Calculated properties

KIO₄ in I4₁/a by r2SCAN => magnetic moment 0.00 μB per atom